Calculations on Dy2OS2 (P21/c) with r2SCAN (remark: 4f levels left out) yield a theoretical band-gap energy of 2.93 eV.
Calculations on tetragonal Rb₂CdBr₄ (I4/mmm) with HSE06 yield a theoretical band-gap energy of 3.55 eV.